DFT results

At the HSE06@PBE level, a sheet of Bi2S3Sb2Te3 (space group Cm) (2 layers) shows a theoretical direct band gap of 0.810 eV.
At the PBE level, the (110) surface plane of AlInN5Sc3 (space group I4mm) (6.7 Å film) shows a VBM depth below vacuum of 3.89 eV.
At the HSE06@PBE level, Cd2Cl6Zn (space group C2/m) shows a theoretical direct band gap of 5.091 eV.
At the HSE06@PBE level, BiCdClO2 (space group P2_1/m) shows a theoretical direct band gap of 4.174 eV.